* SrS2 (C2/c): r²SCAN+rVV10 VB1–VB2 splitting 0.22 eV
* Na3ErTm2S6 (C2/m): DFT (r2SCAN) VB1–VB2 splitting 0.00 eV
* Tl2Ni3S4 (Fmmm): DFT (r2SCAN) VB1–VB2 splitting 0.18 eV
* NaAs (P2_12_12_1): DFT (r2SCAN) VB1–VB2 splitting 0.42 eV
* Sr3TaN3 (P6_3/m): DFT (r2SCAN) VB1–VB2 splitting 0.00 eV
* TbO(OH) (P21/m): DFT (r2SCAN) VB1–VB2 splitting 0.37 eV
* Li3BiZn2O6 (C2/m): DFT (r2SCAN) VB1–VB2 splitting 0.00 eV
* Ba2Ag2SeSF2 (P4mm): DFT (r2SCAN) VB1–VB2 splitting 0.00 eV
* C14H20O2 (P-1): r²SCAN+rVV10 VB1–VB2 splitting 0.06 eV
* RbNbF6 (R-3): DFT (r2SCAN) VB1–VB2 splitting 0.00 eV
* β-As2Te3 (R-3m): r²SCAN+rVV10 VB1–VB2 splitting 0.24 eV
* BaTeS2O8 (C2/m): DFT (r2SCAN) VB1–VB2 splitting 1.81 eV
* Li2(SH)(SeH) (Pmc2_1): DFT (r2SCAN) VB1–VB2 splitting 0.16 eV
* La2O2(SeO4) (C2/c): DFT (r2SCAN) VB1–VB2 splitting 0.00 eV
* C15H13BrO3S (P2_1): r²SCAN+rVV10 VB1–VB2 splitting 0.00 eV
* K3NbS4 (Pnma): r²SCAN+rVV10 VB1–VB2 splitting 0.03 eV